Computed values

[DFT (PBE)] AuCd-type MoPt: ρ = 15.72 g/cm³, energy relative to competing phases = -50 meV per atom, cohesive energy per atom = 6.25 eV/atom, DOS at E_F = 0.85 per eV per atom; vs observed: MoPt (phase not stated): density 15.7 g/cm³ (approximate)
[r2SCAN+rVV10] Zn₃(PO₄)₂ (P1): calculated band gap E_g = 3.9 eV
[VASP (PBE, initial state)] oxygen-bridged silicon dimer with HS– (left) and –CN (right) terminations at a strain of +0.5%: N 1s CLS = -0.79 eV, shift in 2p binding energy of the Si atom on the left = 0.49 eV
[r2SCAN meta-GGA] ordered Sr₀.₂Ca₀.₈O (I4/m): enthalpy of formation = -3.1 eV/atom
[RPBE] YOsSi (P4/nmm), (001) surface: activation barrier E_a for dissociating gaseous H₂ on the surface, calculated with the RPBE functional = 0.29 eV, RPBE energy barrier for H₂ dissociation from the molecularly adsorbed state = 0.35 eV, RPBE transition-state energy for H₂ dissociation = 0.29 eV, DFT-RPBE adsorption energy E_ad of molecularly adsorbed H₂ = -0.06 eV, DFT-RPBE energy of side-by-side H₂ dissociation products = -0.21 eV
[r2SCAN-D4] Cd-substituted ATO-type GaPO₄ in the H form: E_b(NH₃) = 120 kJ/mol, E_b(H₂O) = 80.5 kJ/mol, ρ = 3.08 g/cm³
[r2SCAN+rVV10] CdAu2I4 (I41/a): calculated band gap E_g = 2.1 eV
[DFT (PBEsol)] LuCCl (C2/m), compare: mixture: GGA-PBEsol atomic volume = 19.11 Å3/atom, PBEsol formation energy = -1.248 eV/atom